Computed values

## Cs₂KTaPo₄ in I4̄2m
r2SCAN+rVV10 results
ΔEf: -0.72 eV/atom

## lithium yttrium double tungstate (LiYW₂O₈) in P2/c
r²SCAN results
ΔEf: -2.75 eV/atom

## Co2Sn3Se3 in R-3
r²SCAN results
ΔEf: -0.35 eV/atom

## Rb2TlNpBr6 in P21/c
r2SCAN+rVV10 results
ΔEf: -1.76 eV/atom

## Hf₂TiBi₂ in Cmc2₁
r²SCAN results
ΔEf: -0.16 eV/atom

## TaNbVW in F-43m
r²SCAN results
ΔEf: -0.04 eV/atom

## K3Ca2RhO6 in C2/m
r²SCAN results
ΔEf: -1.93 eV/atom

## VSb₄O₁₂ in P1
r2SCAN+U results
ΔEf: -1.64 eV/atom

## K₂ZnMnCl₆ in R3̄
r2SCAN+U results
ΔEf: -1.79 eV/atom

## CsCuIrS₃ in P2₁/m
r²SCAN results
ΔEf: -0.69 eV/atom

## CoFeBr₆ in C2/m
r2SCAN+U+rVV10 results
ΔEf: -0.45 eV/atom

## YNi₂Ga₂ in I4/mmm
r²SCAN results
ΔEf: -0.56 eV/atom

## PaInPb2 in P4/mmm
r²SCAN results
ΔEf: -0.17 eV/atom

## Ti2TaGe2 in P4/mbm
r²SCAN results
ΔEf: -0.65 eV/atom

## UP₂O₈I in C2/m
r²SCAN results
ΔEf: -2.41 eV/atom

## C₁₆H₁₄FeN₅O₃S in P1̄
r2SCAN+rVV10 results
ΔEf: -0.10 eV/atom

## Ta₂WTe₆ in C2/m
r2SCAN+rVV10 results
ΔEf: -0.29 eV/atom

## Pd₉AuSb₂ in P4/mmm
r²SCAN results
ΔEf: -0.30 eV/atom

## BaRh₂IrGa₄ in R3̄m
r²SCAN results
ΔEf: -0.59 eV/atom

## NaAs in P2₁2₁2₁
r²SCAN results
ΔEf: -0.51 eV/atom
experiment: formation enthalpy -96.2 kJ/mol (single crystal, 298.15 K)

## ScTa₄Ru₅ in P4/mmm
r²SCAN results
ΔEf: -0.47 eV/atom

## C₄H₆CdO₂S₄ in C2/c
r2SCAN+rVV10 results
ΔEf: -0.28 eV/atom

## La₁₂AlSi₅ in Immm
r²SCAN results
ΔEf: -0.53 eV/atom

## NaLiTb₂Se₄ in Imma
r²SCAN results
ΔEf: -1.97 eV/atom